Calculated properties

B3LYP-D4/C-PCM with 12 explicit outer waters predicts that aqueous [Zr(H3SiO4)(OH)2(H2O)3]⁺ (octahedral, singlet, ligand bound by 1 O, protonated at O ×3; ligand, in any protonation state: silicate) has an average Zr–O(ligand) bond length of 1.996 Å, an average Zr–OH bond length of 2.007 Å, a mean zirconium–oxygen distance for inner-sphere water ligands of 2.273 Å, a no. of H-bonds donated to outer H₂O of 9 and a number of H-bonds accepted by the solute from the outer waters of 5.